Calculated properties

DFT-r2SCAN predicts that Cs4BaSr3Bi4 in #121 (-1.6% biaxial strain in the (001) plane) has a strain energy of 1.864 meV/atom and an avg. in-plane stress (+ = tension) of -0.368 GPa.
DFT-r2SCAN predicts that LiCaCoH6 in #216 (-1% biaxial strain in the (110) plane) (remark: without LO-TO splitting) has a highest Γ-point phonon frequency of 1912 cm^-1.
GFN1-xTB (tight binding) gives GaAlP2 in P3m1 (+1.2% shear strain between [1-100] and [0001]) a strain energy of 0.301 meV/atom and a shear component of the stress tensor of 0.373 GPa.
r²SCAN+D4 gives LiBiS2 in R-3m (+0.75% biaxial strain in the (0001) plane) an average volume per atom of 21.3 Å3/atom.